PrLuO3 [Pnma]
functional: HSE06 with spin-orbit coupling where it matters, at 300 K
remark: without spin-orbit coupling
density-of-states mass of the electrons in HSE06: 0.64 mₑ